Simulation summary

| formula | space group | method | remark | highest zone-centre vibration of the computed cell [cm⁻¹] |
|---|---|---|---|---|
| CdGaSbS | R3m | DFT-PBEsol | doubtful: it relaxed to a cell whose proportions differ from the given one's by over 8% | 303.3 |